Formula	System	Functional	Remark	Frequency of the a-polarised soft phonon [cm⁻¹]	Soft TO mode frequency for E ∥ b [cm⁻¹]	Soft-mode frequency along the c axis [cm⁻¹]	Soft-mode fraction of the ionic dielectric constant along a	Soft-mode share of the b-axis lattice permittivity	Proportion of the ionic dielectric response along c arising from the soft phonon
perovskite (SrZrO₃)_8 containing 4 substitutional Sn at Zr positions	unstressed P-1 structure, one quasi-random configuration, a ≤ b ≤ c in pseudocubic notation	PBEsol	the same calculation in r2SCAN+rVV10 missed its lab check	118	141	141	0.13	0.12	0.11
a (100) superlattice of anatase TiO2 and ZrO2	3 and 1 cation planes in turn, stress-free, space group P21/m, the ideal anatase cell's axes	r2SCAN+rVV10	this method missed its lab check	120	41	120	0.32	0.16	0.13
superlattice of alternating (111) layers of perovskite BaTiO₃ and CaTiO₃	repeat unit of 3 then 1 cation planes, zero applied stress, P1 symmetry, axes a ≤ b ≤ c of the pseudocubic cell	PBEsol	the same calculation in r2SCAN+rVV10 missed its lab check; the cell is polar, so this may be a frozen ferroelectric's response	81	120	167	0.46	0.13	0.24
perovskite BaTiO₃ with 1 K for Ba and 1 Nb for Ti per 8 formula units	monoclinic Cm, one special quasirandom structure, stress-free, pseudocubic axes a ≤ b ≤ c	r2SCAN+rVV10	this method missed its lab check; the cell is polar, so this may be a frozen ferroelectric's response	125	125	175	0.16	0.16	0.17
La/V co-substituted anatase TiO₂ with 1 La and 1 V on the Ti sublattice per 16 f.u.	lowest-energy configuration found, zero stress, space group P1, axes of the ideal anatase cell with a ≤ b	PBEsol	the same calculation in r2SCAN+rVV10 missed its lab check; the cell is polar, so this may be a frozen ferroelectric's response	245	258	302	0.35	0.20	0.16
perovskite (SrZrO₃)_8 containing 1 substitutional Ce at Zr positions	space group P-1, zero stress, pseudocubic axes with a ≤ b ≤ c	LDA	the same calculation in r2SCAN+rVV10 missed its lab check	98	185	151	0.13	0.13	0.09
perovskite BaTiO₃ with 2 K for Ba and 2 Nb for Ti per 8 formula units	monoclinic Cm, one special quasirandom structure, stress-free, pseudocubic axes a ≤ b ≤ c	PBEsol	the same calculation in r2SCAN+rVV10 missed its lab check; the cell is polar, so this may be a frozen ferroelectric's response	96	96	121	0.19	0.19	0.11
(110)-oriented rock-salt MgO/ZnO superlattice	2 and 2 cation planes in turn, stress-free, space group Pmmn, pseudocubic axes a ≤ b	PBEsol	the same calculation in r2SCAN+rVV10 missed its lab check	156	156	206	0.25	0.25	0.24
rock-salt MgO co-substituted with 1 Sc at Mg sites and 1 N at O sites in 16 formula units	stress-free I4mm structure, most stable ordering found, pseudocubic frame with a ≤ b ≤ c	LDA	the same calculation in r2SCAN+rVV10 missed its lab check	396	396	370	0.47	0.47	0.23
Ruddlesden-Popper-type Sr₅Ti₄O₁₃ in which Sr is partly replaced by La and Na (2 and 2, respectively, per 2 formula units)	lowest-energy ordering found, stress-free, space group P1, RP reference cell with a ≤ b	LDA	the same calculation in r2SCAN+rVV10 missed its lab check; the cell is polar, so this may be a frozen ferroelectric's response	116	139	191	0.10	0.20	0.15
perovskite-phase BaZrO₃ with 1 aluminum and 1 niobium co-substituted for zirconium in every 8 formula units	lowest arrangement found, stress-free, space group Pm-3m, pseudocubic axes a ≤ b ≤ c	PBEsol	the same calculation in r2SCAN+rVV10 missed its lab check; its symmetry isn't settled	87	87	87	0.68	0.68	0.68
perovskite SrZrO3 with 6 Hf for Zr in 8 formula units	one quasi-random cell, stress-free, space group P21/m, pseudocubic axes a ≤ b ≤ c	LDA	the same calculation in r2SCAN+rVV10 missed its lab check	136	194	194	0.19	0.15	0.22